| Compound | Space group | Case | Theory | Remark | Defect formation energy [eV] |
|---|---|---|---|---|---|
| Ga₅InMg₆ | C2/m | neutral magnesium vacancy (VMg) (next to 6 Ga, 2 In and 4 Mg), 24-atom cell, chemical potentials of the pure elements | HSE | doubtful: it includes the strain energy of another functional's geometry | 0.61 |
| Ir₂RhW | Amm2 | neutral tungsten vacancy (VW) (site 2 of 2), 32-atom cell, chemical potentials of the pure elements | GGA-PBEsol | - | 2.89 |